Computed values

Q: What does LAK on r2SCAN geometries give for an O atom (bonded to 2 In and 2 Zn; 3.55 Å from the defect) at interstitial H (charge -1; as H on metal; nearest metals Zn at 1.8 Å, In at 2.0 Å, Zn at 2.1 Å, Ga at 3.1 Å and Ga at 3.4 Å) in amorphous InGaZnO4 (cooled at 3 K/ps) (remark: such values missed their lab check; a learned potential made the glass; usually not the lowest form at this charge; includes a lasting rearrangement of the glass)?
A: The quadrupole coupling C_Q of ¹⁷O is -1.47 MHz.